DFT results

[GGA-PBE] HfNbN₂ (Ama2, #40): calculated energy gap = 0.00 eV
[AM05] AlB₃P₄ (P4̄3m, #215): calculated energy gap = 0.87 eV